First-principles data

## TS for N penetration into the Al/Sc-terminated Al3Sc(111) surface, N areal density 1.1 nm⁻², path endpoints: lowest-energy subsurface sites ≤ 2.15 Å and 2.15–4.3 Å deep
rev-vdW-DF2 results
height of the nitrogen atom over the uppermost atoms of the pristine surface: -3.59 angstrom
shortest N–Al distance: 1.83 angstrom
shortest N–Sc distance: 2.09 angstrom
Bader charge on N: -2.17 e

## amorphous oxide of Ga and Zn in the atomic ratio 2:1, Ga atom (neighbours O at 1.81, 1.87, 1.99 and 2.02 Å; nearest metal Ga at 3.05 Å; 1.84 Å from the defect) at an O vacancy (charge +1; the missing O was bonded to 3 Ga; nearest metals Ga at 1.8 Å, Ga at 1.8 Å, Ga at 2.6 Å, Ga at 3.5 Å and Ga at 3.5 Å)
LAK on r2SCAN geometries results
remark: a learned potential made the glass; this form is never the stable one in HSE06
integrated s spin density within the atom's PAW sphere: 0.011 electrons
p-orbital spin population in the atom's PAW sphere: 0.016 electrons
nd↑ − nd↓ in the atom's PAW sphere: 0.007 electrons

## amorphous Si40C44H60 (SiC:H, [H] = 42 at.%), reaction Si-CH3 + H2O → Si-OH + CH4 of one molecule with one Si-CH3 bond, one reaction site selected for a low transition state, bond length 1.85 Å, 4 C on the attacked Si, 3 H and 1 Si on the leaving C, angles to that bond at C of 105°, 111° and 116°
r2SCAN+rVV10 results
remark: this method missed its lab check on reaction energies; the glass is a bond-switching model
E(reacted glass) + E(gas-phase by-product) − E(pristine glass) − E(gas-phase reactant): -1.37 eV

## gas-phase DEA reaction WHF + e⁻ → WH + F⁻
B2GP-PLYP-D3(BJ)//ωB97X-D3(BJ) results
remark: not checked against measurements
thermodynamic energy threshold E_thr at 0 K: 2.33 eV

## a 6-atom W cluster on TiN(111), with a full layer of O in the places of the next N, and H on one O in three, lowest heaped or upright form
r2SCAN+rVV10 results
remark: an idealized termination
r_min(W-W) within the cluster: 2.37 angstrom
nearest-neighbor distance to a surface O atom: 2.13 angstrom
Σq_Bader over the cluster atoms: 1.58 e
Σm_Hirshfeld over the cluster atoms (spin only): 0.0 μ_B
energy to detach the cluster from the support with its shape held frozen (positive if bound): 5.99 eV

## cubic rocksalt (B1) Al0.83Sc0.17N with 2.08% gadolinium substitution on the cation sublattice, unstressed, disorder represented by a single Al39Sc8GdN48 quasirandom cell
DFT (LDA) results
remark: the same calculation in HSE06 missed its lab check; 4f levels left out
theoretical band gap (counting any defect levels): 1.49 eV

## unimolecular decomposition of the isolated Rh(SiH3)(CO)2 cation to Rh(CO)2 + SiH3⁺
ωB97M-V//ωB97X-D3(BJ) results
remark: not checked against measurements
energy change on dissociation at 0 K: 3.17 eV

## OH adsorbate on a clean InP(110) substrate, non-dissociative adsorption, θ = 0.68 nm⁻²
r2SCAN+rVV10 results
remark: this method missed its lab check
adsorption energy E_ads (negative = exothermic): -2.24 eV